Simulation summary

Rh2CuSb (space group I4/mmm), 121Sb Mössbauer spectrum
functional: r2SCAN meta-GGA
isomer shift against InSb (Sb): 3.38 mm/s
quadrupole coupling (Sb): 2.60 mm/s
field gradient Vzz (Sb): -5.93 ×10²¹ V/m²
field gradient's asymmetry (Sb): 0.00

Rb3CaGe2Cl9 (space group P-3m1, trigonal)
functional: r2SCAN+rVV10
hole mass (in the ab plane): 0.61 m_e
hole mass (along c): 0.57 m_e

CrFe2PtN (space group P4/mmm, tetragonal)
functional: r2SCAN meta-GGA
shear modulus: 69.2 GPa
Young's modulus: 184 GPa
Poisson ratio: 0.33
density: 10.5 g/cm³
hydrostatic bulk modulus: 182 GPa
universal anisotropy index: 2.3

GdPuBr6 (space group C2, monoclinic)
functional: r2SCAN+rVV10 shifted to the HSE06 gap
refractive index at 589 nm (nearly perpendicular to the ab plane): 1.78
refractive index at 589 nm (at 5° from a): 1.83
refractive index at 589 nm (along b): 1.83

Li2Mg8Ni (space group C2/m, monoclinic)
functional: r2SCAN meta-GGA
reflectance (450 nm): 79 %
reflectance (550 nm): 80 %
reflectance (633 nm): 78 %
reflectance (650 nm): 77 %

SrPb2IrO6 (space group P2_1/c, monoclinic)
functional: r2SCAN meta-GGA
states at the Fermi level: 0.041 per eV per atom

CoAsTe (space group P2_13, cubic)
functional: r2SCAN meta-GGA
field gradient Vzz (Co): -4.00 ×10²¹ V/m²
field gradient's asymmetry (Co): 0.00
quadrupole coupling size (Co): 40.7 MHz
highest NQR line (Co): 8.72 MHz
field gradient Vzz (As): 18.4 ×10²¹ V/m²
field gradient's asymmetry (As): 0.00

C9H27Ge4 (space group R-3, rhombohedral)
functional: r2SCAN+rVV10
distance to the next valence band: 0.00 eV

WNi (space group P2_1/m, monoclinic)
functional: r2SCAN meta-GGA
plasma frequency: 5.42 eV
rms Fermi velocity: 4.13 ×10⁵ m/s
resistivity times mean free path: 7.95 ×10⁻¹⁶ Ω m²
lowest plasma frequency: 3.68 eV
highest plasma frequency: 6.97 eV
resistivity times mean free path along best axis: 5.74 ×10⁻¹⁶ Ω m²

CrB-type NdGa
functional: r2SCAN meta-GGA
mean Bader charge (Nd): 1.31 e
mean Bader charge (Ga): -1.31 e

KNa2CuO2 (space group I4mm, tetragonal)
functional: r2SCAN meta-GGA
electron mass (in the ab plane): 1.1 m_e
electron mass (along c): 0.52 m_e

Rb2Th2S5 (space group Cmce, orthorhombic)
functional: r2SCAN+rVV10 shifted to the HSE06 gap
refractive index at long wavelengths: 2.36
electronic permittivity: 5.58
refractive index at 589 nm: 2.52
birefringence at long wavelengths: 0.216
birefringence at 589 nm: 0.303
onset of direct absorption at 1 per μm: 3.07 eV